We ran r²SCAN+rVV10 on W(NtBu)2(NMe2)2 adsorbed on Ge(100)-(2×1), with one Cl on each dimer atom (molecular adsorbate, areal density 0.39 nm⁻²) (remark: not checked against measurements; the gap nearly closes, so it's sensitive to the cell and method) and found that its adsorption energy (negative if bound) is -0.63 eV.
We ran rev-vdW-DF2 on CH3NH2 adsorbed on Pt(111) (remark: this method missed its lab check) and found that its adsorption energy (negative if bound) is -1.44 eV and its formation energy (against CH4(g), NH3(g) and H2(g)) is -0.40 eV.
We ran r²SCAN+rVV10//rev-vdW-DF2 on PF3 adsorbed on Ru/Si-terminated CsCl-type RuSi(110) precovered with 14.4 Si per nm² (supercell area of 0.97 nm²) (remark: the same calculation in rev-vdW-DF2 missed its lab check on clean surfaces; an adsorbed state may be short-lived) and found that its adsorption energy (negative if bound) is -0.27 eV.
When MgCp2 adsorbed on Si(100)-(2×1), with one F on each dimer atom (molecular adsorbate, areal density 0.85 nm⁻²) is calculated with r²SCAN+rVV10 (remark: not checked against measurements), the adsorption energy (negative if bound) is -0.41 eV.
We ran rev-vdW-DF2 on HI adsorbed on Mo(110) precovered with 1.1 PhMe per nm² (1.75 nm² cell) (remark: this method missed its lab check on clean surfaces) and found that its adsorption energy (negative if bound) is -0.85 eV.
We ran r²SCAN+rVV10//rev-vdW-DF2 on O2 on Ru(0001) precovered with C8H12 (1,5-cyclooctadiene) at 1.3 per nm² (1.59 nm² cell, cod: 1,5-cyclooctadiene) (remark: the same calculation in rev-vdW-DF2 missed its lab check on clean surfaces; an adsorbed state may be short-lived; it may split as it lands) and found that its adsorption energy (negative if bound) is -2.14 eV.
We ran optB88-vdW//rev-vdW-DF2 on Ti(C6H6)2 adsorbed on Si-terminated C54-TiSi2(111) precovered with 5.5 I per nm² (1.82 nm² cell) (remark: the same calculation in rev-vdW-DF2 missed its lab check on clean surfaces) and found that its adsorption energy (negative if bound) is -1.42 eV.
When AlH(CH3)Cl adsorbed on Al/Cu-terminated θ-CuAl2(101) is calculated with r²SCAN+rVV10//rev-vdW-DF2 (remark: the same calculation in rev-vdW-DF2 missed its lab check), the adsorption energy (negative if bound) is -1.64 eV and the formation energy (against Al(s), CH4(g), HCl(g) and H2(g)) is -1.59 eV.
We ran optB88-vdW//rev-vdW-DF2 on cyclo-C(CCH2)CHCHCHCH adsorbed on the Co/Si-terminated CoSi2(110) surface (remark: the same calculation in rev-vdW-DF2 missed its lab check) and found that its adsorption energy (negative if bound) is -2.82 eV and its formation energy (against CH4(g) and H2(g)) is 7.27 eV.
We ran rev-vdW-DF2//r²SCAN+rVV10 on ZrCl4 adsorbed on fluorinated bixbyite Y2O3(111), with 9.3 F per nm² (coverage 0.52 per nm², intact) (remark: not checked against measurements; one of several forms of this termination) and found that its adsorption energy (negative if bound) is -2.21 eV.
When SiH3OCH(CH3)2 adsorbed on Ti5Si3(0001) exposing both Si and Ti atoms is calculated with optB88-vdW//rev-vdW-DF2 (remark: the same calculation in rev-vdW-DF2 missed its lab check; the program warned about an electronic state), the adsorption energy (negative if bound) is -2.93 eV and the formation energy (against CH4(g), H2O(g), SiH4(g) and H2(g)) is -1.56 eV.
When TaCl5 adsorbed on GaN(0001), with OH on three in four of the top Ga atoms and H2O on the rest (coverage 0.95 per nm², intact) is calculated with r²SCAN+rVV10 in VASP (remark: not checked against measurements; the slab has an unscreened polarization field; the surface is metastable, as it has a lower form; a bond of the surface opens), the adsorption energy (negative if bound) is -1.94 eV.
We ran r²SCAN+rVV10//rev-vdW-DF2 on TaBr5/Al-terminated Al3Ta(110) with an H precoverage of 17.2 nm⁻² (supercell area of 1.4 nm²) (remark: the same calculation in rev-vdW-DF2 missed its lab check on clean surfaces; the surface itself rearranges; the layer rearranges into a higher form than its reference, and a lower one may exist; it may split as it lands; the search may have missed a lower arrangement of the layer; may include a further rebuilding of the surface) and found that its adsorption energy (negative if bound) is -1.49 eV and its change in adsorption energy from the clean surface (positive if weaker) is 1.15 eV.
When IrF6 adsorbed on Si-terminated IrSi(011) (axes b < a < c) precovered with 3.8 N(CH3)2 per nm² (supercell area of 1.57 nm²) is calculated with optB88-vdW//rev-vdW-DF2 (remark: the same calculation in rev-vdW-DF2 missed its lab check on clean surfaces; the layer rearranges into a higher form than its reference, and a lower one may exist), the adsorption energy (negative if bound) is -5.15 eV.
We ran rev-vdW-DF2 on Ni(iPr-amd)2 adsorbed on Ni/Si-terminated NiSi(111) precovered with 3.9 Cl per nm² (1.54 nm² cell, iPr-amd: N,N'-diisopropylacetamidinate) (remark: this method missed its lab check on clean surfaces; the surface itself rearranges; the layer rearranges into a higher form than its reference, and a lower one may exist; an adsorbed state may be short-lived; the search may have missed a lower arrangement of the layer) and found that its adsorption energy (negative if bound) is -2.28 eV.
We ran RPBE-D3//r²SCAN+rVV10 on SiH2Cl2 adsorbed on bare anatase TiO2(001) (coverage 0.78 per nm², intact) (remark: not checked against measurements; partly dissociated, with a bond stretched by over 18%; the real surface's reconstruction is left out; the surface is metastable, as it has a lower form; at best metastable, as a reacted form is lower in r2SCAN+rVV10) and found that its adsorption energy (negative if bound) is -1.42 eV.
We ran r²SCAN+rVV10//rev-vdW-DF2 on TaF5 adsorbed on Si-terminated TaSi2(10-12) precovered with 13.8 H per nm² (1.53 nm² cell) (remark: the same calculation in rev-vdW-DF2 missed its lab check on clean surfaces) and found that its adsorption energy (negative if bound) is -0.68 eV.
When Hf(NMe2)4 adsorbed on fluorinated MgO(111), with 13.1 bridging F per nm² (molecular adsorbate, areal density 1.09 nm⁻²) is calculated with RPBE-D3//r²SCAN+rVV10 (remark: not checked against measurements; a dense layer's value rather than a lone molecule's), the adsorption energy (negative if bound) is -0.82 eV.
We ran RPBE//rev-vdW-DF2 on Si3H8 on the Ni-terminated (100) surface of δ-Ni2Si (axes b < a < c) bearing 5.7 CO species per nm² (supercell area of 1.05 nm²) (remark: the same calculation in rev-vdW-DF2 missed its lab check on clean surfaces; the layer rearranges into a higher form than its reference, and a lower one may exist; it may split as it lands) and found that its adsorption energy (negative if bound) is -0.21 eV.
When H2O2/Ir(111) with 3.1 acac nm⁻² preadsorbed (1.61 nm² cell, acac: acetylacetonate) is calculated with optB88-vdW//rev-vdW-DF2 (remark: the same calculation in rev-vdW-DF2 missed its lab check on clean surfaces; the layer has a lower arrangement that the search missed; the search may have missed a lower arrangement of the layer), the adsorption energy (negative if bound) is -0.52 eV.
When SiMe3(NHSiMe3) adsorbed on Si0.5Ge0.5(100), with OH on each dimer's Si and H on its Ge, on alternate sides of the row (molecular adsorbate, areal density 0.82 nm⁻²) is calculated with ωB97M-V//r²SCAN+rVV10 (remark: not checked against measurements; one random arrangement of the alloy), the adsorption energy (negative if bound) is -0.83 eV.
We ran r²SCAN+rVV10 on InMe3 adsorbed on α-cristobalite SiO2(101) with 4.9 NH2 per nm² (molecular adsorbate, areal density 0.61 nm⁻²) (remark: not checked against measurements; the surface is metastable, as it has a lower form) and found that its adsorption energy (negative if bound) is -1.15 eV.
When SiH2Cl2 on hexagonal La2O3(0001) fluorinated to 15.0 F per nm² (molecular adsorbate, areal density 0.83 nm⁻²) is calculated with RPBE-D3//r²SCAN+rVV10 (remark: not checked against measurements; one of several forms of this termination; the surface is metastable, as it has a lower form), the adsorption energy (negative if bound) is -0.40 eV.
We ran RPBE//rev-vdW-DF2 on Ni(acac)2 adsorbed on Al/Ni-terminated NiAl(110) precovered with 1.8 CH3CH(CH2)CH3 per nm² (1.64 nm² cell, acac: acetylacetonate) (remark: the same calculation in rev-vdW-DF2 missed its lab check on clean surfaces) and found that its adsorption energy (negative if bound) is 0.43 eV and its change in adsorption energy from the clean surface (positive if weaker) is 0.37 eV.
When MoO2Cl2 adsorbed on fluorinated wurtzite ZnO(0001), with 5.6 bridging F per nm² (coverage 0.92 per nm², intact) is calculated with ωB97M-V//r²SCAN+rVV10 (remark: not checked against measurements; the slab has an unscreened polarization field; a bond of the surface opens), the adsorption energy (negative if bound) is -2.08 eV.
We ran rev-vdW-DF2 on Rh(acac)(CO)2 on O-covered Rh(211) at 7.9 O per nm² (1.78 nm² cell, acac: acetylacetonate) (remark: this method missed its lab check on clean surfaces; the surface itself rearranges) and found that its adsorption energy (negative if bound) is -1.56 eV.
We ran rev-vdW-DF2 on SiCl4 on Si-terminated NiSi2(111) with 7.8 preadsorbed CO per nm² (supercell area of 1.15 nm²) (remark: this method missed its lab check on clean surfaces; an adsorbed state may be short-lived; the layer has a lower arrangement that the search missed; the layer is metastable) and found that its adsorption energy (negative if bound) is -0.48 eV and its change in adsorption energy from the clean surface (positive if weaker) is -0.08 eV.
We ran RPBE-D3//r²SCAN+rVV10 on AlMe2(OiPr) adsorbed on bare monoclinic HfO2(001) (coverage 0.95 per nm², intact) (remark: not checked against measurements; counts from the monomer, though the vapour can be largely dimers; the surface is metastable, as it has a lower form; at best metastable, as a reacted form is lower in r2SCAN+rVV10; a bond of the surface opens) and found that its adsorption energy (negative if bound) is -3.40 eV.
When GaEt3 adsorbed on θ-TaN(0001), with a full layer of NH in the places of the next N (molecular adsorbate, areal density 1.12 nm⁻²) is calculated with r²SCAN+rVV10 (remark: not checked against measurements; an idealized termination), the adsorption energy (negative if bound) is -0.87 eV.
When AlH(CH3)2 on the Al/Co-terminated (110) surface of CoAl at an initial PF3 coverage of 3.3 nm⁻² (supercell area of 0.91 nm²) is calculated with r²SCAN+rVV10//rev-vdW-DF2 (remark: the same calculation in rev-vdW-DF2 missed its lab check on clean surfaces; a pose with a barely broken bond is lower; an adsorbed state may be short-lived; only a state on top of the layer, and a chemisorbed one may have been missed; it may split as it lands; the slab's lower magnetic state isn't used), the adsorption energy (negative if bound) is -0.42 eV.
We ran r²SCAN+rVV10 on InMe3 adsorbed on hydroxylated α-Al2O3(1-102), with 4.1 terminal OH and 4.1 bridging OH per nm² (coverage 0.82 per nm², intact) (remark: not checked against measurements) and found that its adsorption energy (negative if bound) is -1.38 eV.
We ran r²SCAN+rVV10//rev-vdW-DF2 on IrF6 on the Al/Ir-terminated (110) surface of IrAl at an initial C2H5 coverage of 3.9 nm⁻² (supercell area of 1.02 nm²) (remark: the same calculation in rev-vdW-DF2 missed its lab check on clean surfaces) and found that its adsorption energy (negative if bound) is -5.35 eV.